Simulation summary

Crystal & Symmetry & System & Method & Remark & Total magnetic moment per cell [μ_B] & Maximum spin magnetic moment on a single atom [μ_B] \\
\hline
sphalerite (zinc sulfide) & - & H$_\text{i}^{0}$, periodic cell with 32 atoms & LDA & - & 0.993 & 0.342 \\
ordered Ge$_{0.5}$Si$_{0.5}$O$_{2}$ & No. 14 & Bi$_\text{Ge}$, site fraction 1/8 & r²SCAN+rVV10 & - & 1 & 0.144 \\
ordered Ge$_{1.5}$Si$_{1.5}$N$_{4}$ & No. 159 & V$_\text{N}^{0}$ (next to 1 Ge and 2 Si), periodic cell with 28 atoms & LDA & doubtful & 0.496 & 0.079 \\
ordered GaP$_{0.5}$As$_{0.5}$ & No. 216 & P$_\text{Ga}^{0}$ (next to 4 P), periodic cell with 32 atoms & GGA-PBE & doubtful & 0.211 & 0.042 \\
Pb2TiSnO6 & I4mm & neutral O interstitial, 30-atom cell & PW91+U & - & 1.987 & 0.996 \\
vanadium pentoxide (V$_{2}$O$_{5}$) & No. 62 & Cl$_\text{O}$ (site 2 of 4), site fraction 1/20 & LDA+U & - & 1 & 0.652 \\
ordered CdS$_{0.2}$Se$_{0.4}$Te$_{0.4}$ & No. 160 & Sb$_\text{Te}$ (site 1 of 2), with 25% antimony & GGA-PBE & doubtful & 0.160 & 0.056 \\
potassium tetrafluoroaurate (KAuF$_{4}$) & No. 140 & F$_\text{i}^{0}$, periodic cell with 24 atoms & GGA-PBE & - & 1 & 0.406 \\
thallium iodide (TlI) & No. 139 & I$_\text{i}^{0}$, biaxial ε$_{∥}$ = +1% on (001), 32 atoms/cell & r²SCAN & doubtful & 0.500 & 0.133 \\
lithium hydroxide (LiOH) & No. 129 & V$_\text{Li}^{0}$, periodic cell with 48 atoms & r²SCAN+D3(BJ) & - & 1 & 0.073 \\
Mg3SeTe2 & P63mc & Ga substituting for Mg (next to 1 Se and 3 Te), 1 in 18 & revPBE & doubtful & 0.333 & 0.069 \\
Ni$_{3}$ZnO$_{4}$ & No. 166 & Al$_\text{Ni}$, site fraction 1/12 & GGA-PBEsol & doubtful: the moment doesn't fit the electron count, so bands are partly filled on this k-mesh & 1.482 & 1.276 \\